Relaxed structures from a DFT study of the gas-phase addition MoO2(acac)2 + HI → MoO(acac)2(OH)I; acac: acetylacetonate

They can include metastable forms and fragments. Learned potentials proposed many of the starting structures.

A free molecule (10 C, 15 H, 1 I, 1 Mo and 6 O atoms, singlet), relaxed in ωB97X-D3(BJ):
33
pbc="F F F"
Mo -1.539 1.547 0.437
C -0.748 -2.359 -1.806
H 0.234 -2.184 -2.276
H -1.519 -2.132 -2.557
H -0.823 -3.407 -1.491
C -0.885 -1.406 -0.655
O -1.047 -0.189 -0.93
C -0.799 -1.897 0.682
H -0.676 -2.97 0.826
C -0.813 -1.092 1.8
C -0.673 -1.653 3.184
H -1.602 -1.447 3.737
H 0.145 -1.138 3.71
H -0.483 -2.734 3.174
O -0.954 0.203 1.776
C 2.057 1.275 1.763
H 1.325 0.922 2.504
H 2.286 2.325 2.004
H 2.977 0.681 1.838
C 1.474 1.206 0.381
O 0.317 1.901 0.258
C 2.05 0.549 -0.645
H 2.95 -0.031 -0.425
C 1.593 0.452 -2.055
C 0.916 1.628 -2.725
H 0.433 2.315 -2.022
H 1.702 2.185 -3.262
H 0.201 1.259 -3.474
O 1.862 -0.551 -2.698
I -3.883 0.226 0.678
O -2.076 2.182 -1.211
H -2.019 1.533 -1.931
O -1.984 2.799 1.41

A free molecule (10 C, 15 H, 1 I, 1 Mo and 6 O atoms, singlet), relaxed in ωB97X-D3(BJ):
33
pbc="F F F"
Mo -1.422 0.542 1.259
C -0.452 -0.559 -2.947
H -1.371 -0.158 -3.402
H -0.15 -1.473 -3.474
H 0.328 0.21 -3.051
C -0.707 -0.793 -1.482
O -1.02 0.238 -0.807
C -0.598 -2.079 -0.934
H -0.337 -2.905 -1.593
C -0.86 -2.371 0.414
C -0.787 -3.789 0.91
H -0.176 -3.825 1.824
H -1.806 -4.106 1.183
H -0.381 -4.475 0.156
O -1.191 -1.531 1.309
C 0.876 4.073 0.023
H 0.045 4.37 -0.636
H 0.794 4.673 0.942
H 1.835 4.276 -0.471
C 0.71 2.619 0.372
O -0.359 2.341 1.004
C 1.698 1.677 0.058
H 2.592 1.981 -0.484
C 1.636 0.424 0.668
C 2.8 -0.529 0.631
H 2.472 -1.464 0.151
H 3.097 -0.773 1.663
H 3.659 -0.115 0.087
O 0.627 0.014 1.332
I -3.896 -0.697 0.855
O -2.615 1.955 0.832
H -3.547 1.738 0.707
O -1.492 0.513 2.903
